Calculated properties

Within EAM (force field), the (101) facet of khatyrkite (Al₂Cu) (5.6 Å thick film) is found to have a surface energy of 1.2 J/m².
Within DFT-PBEsol, ScTaC₂ (R3̄m) is found to have a lattice constant a of 3.173 Å and a lattice constant c of 15.79 Å.